The reaction N-H* + Mo(MeCp)(CO)2(NO) → N-Mo(CO)2(NO)* + MeCpH (Mo(MeCp)(CO)2(NO) = dicarbonyl(methylcyclopentadienyl)(nitrosyl)molybdenum) on a-Si3N4 surface bearing 4.3 NH2 groups and 4.3 NH groups per nm² (1.16 nm² surface unit cell, gas-phase pressure of 10 Pa) was studied in transition-state theory on rev-vdW-DF2//r2SCAN+rVV10 (remark: this method missed its lab check on sticking probabilities; its edge-sharing tetrahedra may be unusually reactive; one patch of a glass that a learned potential made; the slab has a lower form; with estimated vibrations), where its decadic logarithm of the rate coefficient in s⁻¹ for reaction out of the adsorbed state at 250 °C equals -1.2. The reaction Mo(CO)6 → Mo(CO)5* + CO at a full inhibitor layer of butyltrihydroxysilane (bound by Si(nBu)(OH)3 + H* → SiC4H11O2* + H2O; 2.8 per nm²) on amorphous SiO2 surface with an OH density of 4.1 nm⁻² (1.45 nm² surface unit cell, gas-phase pressure of 10 Pa) was studied in transition-state theory on rev-vdW-DF2//r2SCAN+rVV10 (remark: not checked against measurements; from a constrained structure, not a true saddle; one patch of a glass that a learned potential made; the slab has a lower form; with estimated vibrations), where its decadic logarithm of the rate coefficient in s⁻¹ for reaction out of the adsorbed state at 250 °C equals -7.1. Within transition-state theory on HSE06-D3(BJ)//r2SCAN+rVV10, the reaction O-H* + Hf(MeCp)2Me(OMe) → O-Hf(MeCp)2(OMe)* + CH4 (Hf(MeCp)2Me(OMe) = methoxo(methyl)bis(methylcyclopentadienyl)hafnium) at a full inhibitor layer of butylphosphonic acid (bound by BuPO3H2 + OH* → PC4H10O3* + H2O; 3.3 per nm²) on amorphous HfO2 with 6.7 OH per nm² (1.19 nm² cell, gas at 10 Pa) (remark: not checked against measurements; a spectator ligand has slipped on or left its metal; an unconfirmed saddle; one patch of a glass that a learned potential made; with estimated vibrations) is found to have a decadic logarithm of the rate coefficient in s⁻¹ for reaction out of the adsorbed state at 250 °C of -14.5. Within transition-state theory on optB88-vdW//r2SCAN+rVV10, the reaction O-[C3H7Cl2Si]* + MoO2Cl2 → O-MoOCl2(O[C3H7Cl2Si])* at a full inhibitor layer of trichloro(propyl)silane (bound by Si(nPr)Cl3 + H* → SiC3H7Cl2* + HCl; 2.7 per nm²) on amorphous Al2O3 surface with an OH density of 7.2 nm⁻² (1.11 nm² surface unit cell, gas-phase pressure of 10 Pa) (remark: not checked against measurements; an unconfirmed saddle; one patch of a glass that a learned potential made; the slab has a lower form; with estimated vibrations) is found to have a decadic logarithm of the rate coefficient in s⁻¹ for reaction out of the adsorbed state at 400 °C of 3.4. The reaction Mo(MeCp)(CO)2(NO) → Mo(MeCp)(CO)(NO)* + CO* (Mo(MeCp)(CO)2(NO) = dicarbonyl(methylcyclopentadienyl)(nitrosyl)molybdenum) at a full inhibitor layer of acetylacetone (enol) (bound by Hacac → C5H7O2* + ½ H2; 2.7 per nm²) on clean W(110) surface (1.48 nm² surface unit cell, gas-phase pressure of 10 Pa) was studied in transition-state theory on optB88-vdW//r2SCAN+rVV10 (remark: not checked against measurements; from a constrained structure, not a true saddle; the top may be a constrained point on the way into the layer; with estimated vibrations), where its decadic logarithm of the rate coefficient in s⁻¹ for reaction out of the adsorbed state at 250 °C equals -13.5. The reaction [C2HN3]H* + RuO4 → [C2HN3]ORuO2(OH)* at a full inhibitor layer of 1,2,4-triazole (bound by triazole → C2H2N3* + ½ H2; 5.4 per nm²) on clean Cu(111) surface (1.48 nm² surface unit cell, gas-phase pressure of 10 Pa) was studied in transition-state theory on optB88-vdW//r2SCAN+rVV10 (remark: not checked against measurements; from a constrained structure, not a true saddle; with estimated vibrations), where its decadic logarithm of the rate coefficient in s⁻¹ for reaction out of the adsorbed state at 250 °C equals -0.5. The reaction [C4H7O]* + Ru(chd)(CO)3 → [C4H7O]Ru(chd)(CO)2* + CO (Ru(chd)(CO)3 = tricarbonyl(1,3-cyclohexadiene)ruthenium) at a full inhibitor layer of butanal (bound by butanal → C4H7O* + ½ H2; 5.6 per nm²), less one molecule per cell, on clean TiN(100) surface (1.78 nm² surface unit cell, gas-phase pressure of 10 Pa) was studied in transition-state theory on rev-vdW-DF2//r2SCAN+rVV10 (remark: not checked against measurements; its electronic state is in doubt; with estimated vibrations), where its decadic logarithm of the rate coefficient in s⁻¹ for reaction out of the adsorbed state at 250 °C equals -14.4. The reaction Hf(MeCp)2Me(OMe) → Hf(MeCp)2(OMe)* + Me* (Hf(MeCp)2Me(OMe) = methoxo(methyl)bis(methylcyclopentadienyl)hafnium) at a full inhibitor layer of trimethoxy(propyl)silane (bound by Si(nPr)(OMe)3 → SiC6H15O3* + ½ H2; 1.9 per nm²) on clean Ru(0001) surface (1.57 nm² surface unit cell, gas-phase pressure of 10 Pa) was studied in transition-state theory on rev-vdW-DF2//r2SCAN+rVV10 (remark: not checked against measurements; an unconfirmed saddle; with estimated vibrations), where its decadic logarithm of the rate coefficient in s⁻¹ for reaction out of the adsorbed state at 250 °C equals -10.3.